First-principles data

crystal & symmetry & system & functional & remark & result \\
\hline
ditantalum carbide (Ta2C) & P-3m1, #164 & nickel impurity atoms dissolved, rich limits set by the pure elements or spontaneous vacancies, ignoring other compounds & RPBE on r2SCAN geometries & not checked against measurements & activation energy for interstitial diffusion at equilibrium under Ta-rich conditions, referenced to the most stable site 3.50 eV; activation energy for interstitial diffusion at equilibrium under C-rich conditions, referenced to the most stable site 4.49 eV \\
bare (0001)-oriented ruthenium surface & - & Si atom (in SiH; bonded to H, and to 3 Ru of the surface) of reacted SiH4 (split into SiH (on Ru) and 3 × H (on Ru)), coverage 0.99 per nm² & r2SCAN on r2SCAN+rVV10 geometries & other products may be lower & ground-state Bader charge of Si 1.43 e; Bader atomic charge q(Si) in the core-hole final state, hole charge counted 0.33 e; gain in QTAIM electron population of the adsorbate due to the core hole (exaggerates the charge transfer) 1.75 \\